At the r2SCAN level, the (1 0 0) tetragonal V<sub>7</sub>Co surface in I4/mmm, #139 (10.3 Å thick film) shows a surface energy of 2.8 J/m².
At the r2SCAN level, Ga-site Mg in tetragonal InGa<sub>2</sub>As<sub>2</sub>Sb in I-4m2, #119 (1 out of 10) shows a lattice constant a of 4.220 Å, a lattice constant c of 18.07 Å, a mean distance from the doped site to its 4 nearest neighbours of 2.675 Å and a change in volume per atom of 0.841 %.
At the r2SCAN level, tetragonal Be<sub>2</sub>GeSiAs<sub>4</sub> in I-4, #82 shows a bulk modulus of 81 GPa.
At the SevenNet-l3i5 (machine-learned potential) level, Zr substituting for Hf in 1T-HfTe2 in P-3m1 (1 in 9) (remark: doubtful: it includes the strain energy of another functional's geometry) shows a substitution energy of -0.2 eV.
According to PBEsol, a neutral Ni antisite on the Pt site (next to 12 Ni) in monoclinic MnPt<sub>3</sub>Ni<sub>8</sub> in P2/m, #10 (supercell of 24 atoms) has a density of states within about 0.4 eV of the Fermi level of 1.436 states/eV per atom, a spin polarisation near the Fermi level of -37.10 %, a net spin moment of the cell of 18.51 μB and a largest spin moment on one atom of 3.186 μB.
According to AM05, Zn substituting for Mg in Mg3Al2Se6 in R3 (1 in 9) has a theoretical widest gap near the Fermi level of 2.152 eV and a theoretical gap between filled and empty levels of 2.152 eV.
At the vdW-DF3-opt2 level, a neutral Ni vacancy in Sc4PdNi2Ag in R-3m (32-atom cell) shows a density of states within about 0.4 eV of the Fermi level of 0.811 states/eV per atom.
According to PBEsol+DMFT, Au substituting for Co (next to 4 Co and 8 Pt) in FeCo2Pt3Ni2 in P4mm (25% Au) has a largest lasting moment of a d shell in the paramagnet of 2.524 μB and a largest instantaneous moment of a d shell of 2.756 μB.